Simulation summary

## zirconium scandium gallium carbide Zr6ScGa2C3 (space group C2/m, #12)
r²SCAN results
mean distance from the C site to its 6 nearest neighbours: 2.300 Å